Simulation summary

When CoCu8Ni3 [No. 221] is calculated with revPBE, the density of states within about 0.4 eV of the Fermi energy is 0.864 states/eV per atom, the spin polarization near the Fermi level is -24.34 % and the max. atomic spin moment m_s is 1.646 μB.

When Re2S3Se [No. 187] is calculated with optB88-vdW, the density of states within about 0.4 eV of the Fermi energy is 0.860 states/eV per atom.

When Cu3InO7Sr2 [No. 47] (at 4 GPa) is calculated with DFT (r2SCAN), the density of states within about 0.4 eV of the Fermi energy is 0.202 states/eV per atom.

We ran r²SCAN+D3(BJ) on Nb2WMoSe8 [Pmm2] (-0.75% uniaxial strain along [001]) (remark: doubtful: the average over energy may be far from the value at the Fermi level itself, and can even change the other way) and found that its density of states within about 0.4 eV of the Fermi energy is 0.436 states/eV per atom.

We ran DFT (r2SCAN) on Rh2Sn [No. 62] (+2% uniaxial strain along [010]) and found that its density of states within about 0.4 eV of the Fermi energy is 0.720 states/eV per atom, its strain energy is 2.015 meV atom⁻¹ and its axial stress under uniaxial loading (tensile positive) is 2.301 GPa.

We ran DFT (PBE) on BrIPd [No. 160] (on the lattice of NiBrI) and found that its density of states within about 0.4 eV of the Fermi energy is 1.177 states/eV per atom.

We ran DFT (LDA) on Fe3MgSe4 [No. 115] (no spin) and found that its density of states within about 0.4 eV of the Fermi energy is 1.069 states/eV per atom.

We ran DFT (PBE) on FeNi2O4 [No. 227] (+0.8% biaxial strain in the (001) plane) (remark: doubtful) and found that its density of states within about 0.4 eV of the Fermi energy is 0.817 states/eV per atom, its strain energy is 0.312 meV atom⁻¹ and its average of the two in-plane principal stresses (tension taken as positive) is 0.881 GPa.

When FeB-type hafnium monosilicide is calculated with DFT (PBE), the density of states within about 0.4 eV of the Fermi energy is 0.265 states/eV per atom.

We ran DFT (PBEsol) on Ag2CuSn3 [P63/mmc] and found that its density of states within about 0.4 eV of the Fermi energy is 0.335 states/eV per atom.

We ran DFT (PBE) on Al10MoNi [No. 149] (-0.5% biaxial strain in the (0001) plane) and found that its density of states within about 0.4 eV of the Fermi energy is 0.497 states/eV per atom, its strain energy is 0.360 meV atom⁻¹ and its average of the two in-plane principal stresses (tension taken as positive) is -0.769 GPa.

We ran DFT (PBE) on C2Mo3N4Ti3 [No. 164] and found that its density of states within about 0.4 eV of the Fermi energy is 0.461 states/eV per atom.

When HfO4Ta [No. 14] is calculated with DFT (PBE) (remark: doubtful), the density of states within about 0.4 eV of the Fermi energy is 0.468 states/eV per atom.

We ran DFT (LDA) on HfWTi2O8 [Pmm2] (+1.5% biaxial strain in the (001) plane, other dimensions held) and found that its density of states within about 0.4 eV of the Fermi energy is 0.157 states/eV per atom.

We ran PBE+D3(BJ) on NbW3S8 [P63/mmc] and found that its density of states within about 0.4 eV of the Fermi energy is 0.250 states/eV per atom and its ΔE vs. Pmm2 order is -4.583 meV atom⁻¹.

When Hf2N3V [No. 71] (spins alternating (001) planes) is calculated with DFT (r2SCAN), the density of states within about 0.4 eV of the Fermi energy is 0.291 states/eV per atom and the max. atomic spin moment m_s is 1.736 μB.

We ran DFT (PBEsol) on HfN6Nb4Ta [No. 6] (-3.6% uniaxial strain along [010], other dimensions held) (remark: doubtful: it relaxed to a cell whose proportions differ from the given one's by over 8%) and found that its density of states within about 0.4 eV of the Fermi energy is 0.271 states/eV per atom, its strain energy is 28.76 meV atom⁻¹ and its axial stress under uniaxial loading (tensile positive) is -24.86 GPa.

When Mo3Ta [No. 51] is calculated with r²SCAN+D3(BJ)-ATM+SOC, the density of states within about 0.4 eV of the Fermi energy is 0.457 states/eV per atom.

When Se8TaTi3 [No. 164] (+3.6% biaxial strain in the (0001) plane, other dimensions held) is calculated with GFN1-xTB (tight binding) (remark: doubtful: it relaxed to a cell whose proportions differ from the given one's by over 8%), the density of states within about 0.4 eV of the Fermi energy is 0.983 states/eV per atom, the strain energy is 19.13 meV atom⁻¹ and the average of the two in-plane principal stresses (tension taken as positive) is 3.894 GPa.

When As6B3Ga2In [No. 156] is calculated with rev-vdW-DF2, the density of states within about 0.4 eV of the Fermi energy is 0.395 states/eV per atom.

We ran DFT (PBE) on Ag2PbTe3 [No. 9] and found that its density of states within about 0.4 eV of the Fermi energy is 0.485 states/eV per atom.

When CaO4Ti2 [No. 63] (-0.8% uniaxial strain along [010]) is calculated with DFT (PBE), the density of states within about 0.4 eV of the Fermi energy is 0.413 states/eV per atom, the strain energy is 0.480 meV atom⁻¹ and the axial stress under uniaxial loading (tensile positive) is -1.691 GPa.

We ran DFT (PBEsol) on Al2C4Hf3Nb3 [No. 156] and found that its density of states within about 0.4 eV of the Fermi energy is 0.324 states/eV per atom.

When Ni6GeSi5 [Pmm2] is calculated with DFT (PBEsol), the density of states within about 0.4 eV of the Fermi energy is 0.284 states/eV per atom.